{"compound": "Ruddlesden–Popper Ba3Sn2O7", "method": "HSE06 (on a learned potential's structures, which DFT didn't relax again where its forces were small, with any size correction from that potential's own relaxations, and in HSE06's lattice)", "O vacancy migration barrier for 3D diffusion (HSE06) [eV]": 2.42}
{"compound": "tetragonal copper aluminate", "space_group": "I41/amd", "method": "a search for hops corrected in HSE06 (with a learned potential, which alone relaxed some or all structures)", "O vacancy migration barrier for 3D diffusion (HSE06) [eV]": 1.02}
{"compound": "BaY2O4", "space_group": "Pnma", "system": "ion: O, by: vacancy, directions: 3", "method": "a search for hops corrected in HSE06 (with a learned potential, which alone relaxed some or all structures)", "remark": "here with no correction for the supercell's size", "O vacancy migration barrier for 3D diffusion (HSE06) [eV]": 1.39}
{"compound": "cubic Mn2In2O7", "space_group": "Fd-3m", "method": "a search for hops corrected in HSE06 (with a learned potential, which alone relaxed some or all structures)", "remark": "here with no correction for the supercell's size", "O vacancy migration barrier for 3D diffusion (HSE06) [eV]": 0.79}
{"compound": "monoclinic InRuO4", "space_group": "P21/c", "system": "ion: O, by: vacancy, directions: 3", "method": "a search for hops corrected in HSE06 (with a learned potential, which alone relaxed some or all structures)", "O vacancy migration barrier for 3D diffusion (HSE06) [eV]": 1.91}
{"compound": "tetragonal strontium titanate", "space_group": "I4/mcm", "method": "a search for hops corrected in HSE06 (with a learned potential, which alone relaxed some or all structures)", "remark": "here with no correction for the supercell's size", "O vacancy migration barrier for 3D diffusion (HSE06) [eV]": 0.33}
{"compound": "tetragonal Al2TeO6", "space_group": "P42/mnm", "system": "ion: O, by: vacancy, directions: 3", "method": "HSE06 (on a learned potential's structures, which DFT didn't relax again where its forces were small, with any size correction from that potential's own relaxations, and in HSE06's lattice)", "remark": "here with no correction for the supercell's size", "O vacancy migration barrier for 3D diffusion (HSE06) [eV]": 2.48}
{"compound": "cubic TiV2O4", "space_group": "Fd-3m", "system": "ion: O, by: vacancy, directions: 3", "method": "a search for hops corrected in HSE06 (with a learned potential, which alone relaxed some or all structures)", "O vacancy migration barrier for 3D diffusion (HSE06) [eV]": 1.84}